Calculated properties

[DFT (LDA)] Ba5Ag2Sn (Fmmm, #69), neutral Sn vacancy (V_{Sn}), 32-atom simulation cell, with respect to the elemental phases (remark: doubtful: it includes the strain energy of another functional's geometry): defect formation enthalpy ΔHf = 2.85 eV
[r2SCAN+SOC] TaPd12Sn3 (P4/mmm, #123), Ga substituting for Sn (Ga_{Sn}) (site 2 of 2), 1/6 substitution (remark: doubtful: it includes the strain energy of another functional's geometry): substitutional energy = -0.16 eV
[hybrid DFT (HSE06)] Rb2NiS2 (Immm, #71): a = 3.455 Å, lattice constant b = 7.349 Å, c = 9.877 Å
[DFT (r2SCAN)] SnGe4C (Cm), (010) surface, 3.8 Å film: ionization potential (IP) = 4.86 eV